At the HSE06 level, monoclinic PdPO4·H2O (#15) shows a theoretical band gap of 2.75 eV.